Simulation summary

AM05 gives monoclinic Co3PtAl2 (Cm, #8) a density of states within about 0.2 eV of the Fermi level of 1.038 states/eV per atom, a spin polarisation near the Fermi level of -34.66 % and a largest spin moment on one atom of 0.991 μB.
DFT (r2SCAN) predicts that cubic K2TaBr6 (Fm-3m, #225) ((001)-plane biaxial strain: +0.75%) has a density of states within about 0.2 eV of the Fermi level of 0.987 states/eV per atom, an energy relative to the unstrained cell of 0.202 meV/atom and a mean in-plane stress, positive in tension of 0.141 GPa.
DFT (PBEsol) predicts that Cr3Rh4 (I4/mmm) has a density of states within about 0.2 eV of the Fermi level of 0.979 states/eV per atom.
DFT (r2SCAN) predicts that tetragonal Nb5Mo3 (P4/mmm, #123) (10 GPa) (remark: doubtful: the k-mesh, or the interpolation on it, may be too coarse) has a density of states within about 0.2 eV of the Fermi level of 0.732 states/eV per atom.
DFT (PBEsol) predicts that tetragonal YScAu2Cd2 (P4/mmm, #123) ((110)-plane biaxial strain: -1.5%) has a density of states within about 0.2 eV of the Fermi level of 0.450 states/eV per atom, an energy relative to the unstrained cell of 6.070 meV/atom and a mean in-plane stress, positive in tension of -3.190 GPa.
MS2 predicts that HfWNbC3 (P3m1) has a density of states within about 0.2 eV of the Fermi level of 0.340 states/eV per atom.
DFT (LDA) predicts that MgGa2Te4 (I422) (at 6 GPa) has a density of states within about 0.2 eV of the Fermi level of 0.107 states/eV per atom.
DFT (r2SCAN) gives orthorhombic ScGaGe (Cmcm, #63) a density of states within about 0.2 eV of the Fermi level of 0.341 states/eV per atom, a shear modulus (Hill average) of 41.31 GPa, a Young's modulus (Hill average) of 107.1 GPa, a Poisson's ratio (Hill average) of 0.296, a longitudinal speed of sound in a polycrystal of 4.985 km/s and a transverse speed of sound in a polycrystal of 2.685 km/s.
DFT (PBEsol) predicts that rhombohedral Ag3InSnBi (R3, #146) (+3% [0001]/[1-100] shear strain) has a density of states within about 0.2 eV of the Fermi level of 0.361 states/eV per atom.
hybrid DFT (HSE06) gives monoclinic Ca3Zn2As4 (C2/m, #12) a density of states within about 0.2 eV of the Fermi level of 0.047 states/eV per atom.
DFT (r2SCAN) predicts that rhombohedral Hf3In2 (R-3m, #166) (2 GPa) has a density of states within about 0.2 eV of the Fermi level of 0.867 states/eV per atom.
MGGAC predicts that orthorhombic VRh (Cmmm, #65) ((001)-plane biaxial strain: -2%) has a density of states within about 0.2 eV of the Fermi level of 0.506 states/eV per atom and a mean Fermi velocity of 3.355 10⁵ m/s.